Calculated properties

We ran r2SCAN+rVV10 on ZB ZnO containing 25% sodium and 25% scandium (cation basis) (zero pressure, one Zn24Na12Sc12O48 SQS) (remark: not checked against measurements) and found that its energy relative to the rock salt phase is 250.2 meV per formula unit.